* P4/nmm SnO(001) on Pnma LaAsTe(100): r2SCAN+rVV10 with HSE06 band edges valence offset (film less substrate) -0.418 eV, conduction offset (film less substrate) -0.631 eV
* cubic MgSe(100) on trigonal CaMg2Sb2(0001): r2SCAN+rVV10 with HSE06 band edges valence offset (film less substrate) -1.85 eV, conduction offset (film less substrate) -0.489 eV
* cubic KTaO3(100) on double perovskite Ca3WO6(001): r2SCAN+rVV10 with HSE06 band edges valence offset (film less substrate) 1.62 eV, conduction offset (film less substrate) 0.431 eV
* rock-salt KH(100) on orthorhombic ZnSb(100): r2SCAN+rVV10 with HSE06 band edges valence offset (film less substrate) -0.551 eV